HSE06 on r2SCAN geometries gives a Zn atom (bonded to 4 O; 2.37 Å from the defect) (the higher in coupling of 2 such) at interstitial H (charge -1; as H on metal; nearest metals Zn at 1.6 Å, Zn at 2.4 Å, Zn at 2.4 Å, Zn at 2.7 Å and Zn at 3.2 Å) in amorphous In-Zn oxide (In:Zn = 1:3) (remark: such values missed their lab check; a learned potential made the glass; usually not the lowest form at this charge; includes a lasting rearrangement of the glass; the sign means little, as η is near 1) a quadrupole coupling C_Q of ⁶⁷Zn of 24.2 MHz.
r2SCAN predicts that Ge on Si's site near the interface of pseudomorphic Si0.5Ge0.5 on Si(001) (0.7 Å into the Si from interface 1, at a site bonded to 1 Ge + 3 Si, Fermi level at the VBM of Si0.5Ge0.5, against Ge and Si) (remark: one site in one model; not checked against measurements) has a formation energy (charge 0) of 0.03 eV.
r2SCAN+rVV10 gives the etch step (*N)2(*NH)Ti(NH2) + HF(g) → (*N)2(*NH)TiF + NH3(g) (HF replacing NH2; Ti in place of the reacting Si atom) on β-Si3N4(0001) with 6.0 NH2 and 6.0 NH per nm² (1.50 nm² cell) (remark: the saddle covers only a later part of the step) a zero-point correction to the activation barrier (from the start of the path) of -0.02 eV and a zero-point correction to the transition-state energy (relative to the separated reactants) of 0.17 eV.
r2SCAN+rVV10 gives layered hexagonal GaN alloyed with Mg and Zr (8.33% and 8.33% of the cation sublattice, respectively), flat layers imposed (0% biaxial strain relative to the wurtzite phase's (0001) plane, one Ga40Mg4Zr4N48 SQS cell) (remark: not checked against measurements) an energy relative to the wurtzite film of 433.9 meV per formula unit.
ωB97X-D3(BJ) gives the TS of the protolysis TiCl2F2(g) + HF(g) → TiClF3(g) + HCl(g) (singlet pathway) a H-Cl distance (forming bond) of 1.52 Å and a H-Cl Mayer bond order (forming bond) of 0.52.
DD-r2SCAN predicts that a copper dopant on an yttrium site (Cu_{Y}) in bixbyite Y2O3 (Y sublattice position coordinated by 6 O atoms, mean separation 2.28 Å, total spin magnetization 1 μB (charge state +1), 2 μB (charge state 0), metastable state of the +1 defect) (remark: may be a broken-symmetry spin state; the host itself traps this carrier about as well) has a transition level above valence band (+1/0) of 1.19 eV and a transition level below conduction band (+1/0) of 5.63 eV.
r2SCAN ΔSCF on r2SCAN+rVV10 geometries gives a C atom (bonded to 3 H and N; one of 8 alike) of intact adsorbed Sn(NMe2)4 on F-terminated α-cristobalite SiO2(101) (4.9 F/nm²) (coverage 0.61 × 10¹⁴ cm⁻²) (remark: its lab check passed, but had no case like this) a core-level C 1s binding energy (from the vacuum level of the adsorbate-free surface, calibrated to one measured line) of 291.78 eV.
LAK on r2SCAN geometries gives an O vacancy with one H 2.4 Å away (charge 0; as H on metal; the missing O was bonded to 2 In, 1 Ga and 1 Zn; the metals nearest to the vacant site are In at 2.0 Å, In at 2.0 Å, In at 2.6 Å, In at 3.3 Å and Ga at 3.5 Å) in In-Ga-Zn oxide (amorphous, 5:1:3 metal atomic ratio) (remark: not checked against measurements; a learned potential made the glass; the structure isn't a minimum in HSE06; it may ionize in a larger cell; this form is never the stable one in HSE06) a standard deviation of the whole ESR pattern from In, Ga and H hyperfine splittings of 306.9 mT, a standard deviation of the whole ESR pattern from In, Ga and H hyperfine splittings (without the nucleus that adds most) of 96.1 mT and a participation ratio of the spin (as a share of a cell of about 170 atoms) of 0.066.
optB88-vdW//rev-vdW-DF2 gives the reaction Ru(hfac)2(CO)2* → Ru(hfac)2(CO)* + CO* on Ru(0001) precovered with 12.6 Si per nm² (1.59 nm² cell, hfac: hexafluoroacetylacetonate) (remark: the same calculation in rev-vdW-DF2 missed its lab check on clean surfaces' barriers; an adsorbed state may be short-lived; the layer has a lower arrangement that the search missed; the surface itself rearranges; the search may have missed a lower arrangement of the layer) an activation barrier from the adsorbed reactant of 1.01 eV.
ωB97M-V//r2SCAN+rVV10 predicts that the ligand transfer F* + AlH(CH3)2 → H* + AlF(CH3)2, which hands H to a top Li atom (originally bonded to 5 F) on LiF(100) surface (1.18 nm² surface cell) (remark: r2SCAN+rVV10 missed its lab check on barriers; no saddle was found; the ligand ends on another atom) has an activation barrier (from the adsorbed state) of 1.93 eV.
PBEsol ΔSCF on r2SCAN geometries predicts that Au on Zr's site in monoclinic ZrO2 (P21/c) (charge -1, atom: O with 3 Zr at 2.05 to 2.18 Å, 3.0 Å from the defect) (remark: such values missed their lab check) has a core-level O 1s binding-energy shift (relative to the same site in the perfect crystal) of -0.89 eV and a core-level O 1s binding-energy shift (relative to the mean over O's sites in the perfect crystal) of -0.67 eV.
r2SCAN gives (10-10) cleavage with S replacing N atoms at the fracture plane in AlN (aluminum nitride) (No. 186) (wurtzite (B4), planar density of S: 1.62 at./nm² (1 per 4 planar primitive cells), electrically neutral cell, cut through the 1.79 Å interlayer gap, termination: Al and N on both sides, S on the relaxed post-cleavage surface) (remark: may depend on the slab's thickness; may be a surface state) a depth of the highest filled level below the vacuum level (of the face with S) of 4.13 eV.
LAK on r2SCAN geometries predicts that an In atom (bonded to 5 O; 3.75 Å from the defect) at an O vacancy holding two H (charge +2; as one H on metal and a hydroxyl; the missing O was bonded to 3 In and 1 Ga; nearest metals In at 2.1 Å, In at 2.2 Å, Ga at 2.4 Å, In at 2.4 Å and Ga at 3.7 Å) in In-Ga-Zn oxide (amorphous, 3:2:1 metal atomic ratio) (remark: such values missed their lab check, which had only other elements; a learned potential made the glass) has a quadrupole coupling C_Q of ¹¹⁵In of 230 MHz.
rev-vdW-DF2 on r2SCAN+rVV10 geometries gives the reaction Na-O + NH3 → Na-NH2 + H-O of one molecule with one Na-O bond in amorphous Na2Si2O5 network (one representative site: d(Na–O) = 2.28 Å, attacked Na neighbors 5 O, leaving O neighbors 1 Si + 3 Na, ∠Na–O–X = 86°, 99°, 134° from this bond) (remark: barely checked against measurements; a learned potential made the glass; other bonds change too; probably about 0.2 eV too low, to judge by coupled cluster on molecules; the search is unsure in glasses with a metal; includes a lasting rearrangement of the glass) a transition-state energy (relative to the free gas and the empty glass) of 1.90 eV.
RPBE//r2SCAN+rVV10 predicts that the etch step (*Ge)SiI3 + H(g) → *Ge• + SiHI3(g) (H• breaking the last Si-Ge back bond, from the Si side) on H-Ge(111) surface with each top Ge atom singly terminated (1.25 nm² surface cell) (remark: not checked against measurements) has an adsorption energy before reaction (negative if bound) of 0.08 eV, a reaction energy (from the separated reactants to the separated products) of -1.94 eV, a reaction energy (from the separated reactants to the adsorbed products, before desorption) of -1.73 eV and a desorption energy of the gaseous product of -0.21 eV.
ωB97X-D3(BJ) gives the gas-phase ligand-exchange TS for TaH2Br3 + SiH4 → TaH3Br2 + SiH3Br (singlet pathway) a magnitude of the imaginary frequency of 211 cm-1, a Ta-Si distance (additional bond between the two reactants) of 3.22 Å, a Ta-Si Mayer bond order (additional bond between the two reactants) of 0.23 and a total Hirshfeld charge on the first reactant's atoms of 0.03 e.